Task: estimate the r2SCAN-L result for B2NP (I-42d) (+1% uniaxial deformation along [100]).
Answer: average volume per atom 8.7 Å³ per atom

Task: estimate the DFT (PBEsol) result for VIr2Zn (P4/mmm) (remark: without LO-TO splitting).
Answer: highest Γ-point phonon frequency 293 cm^-1

Task: estimate the DFT (PBEsol) result for TiRhPdAg (Pmmm).
Answer: transverse wave speed c_T in a polycrystalline solid 2.974 km/s and Θ_D (elastic) 403.8 K

Q: What does mBEEF give for CsKNa2Te2 (P4mm) (+1.2% biaxial strain in the (110) plane)?
A: The E_strain is 1.063 meV atom⁻¹ and the mean in-plane stress σ_∥ (positive = tensile) is 0.343 GPa.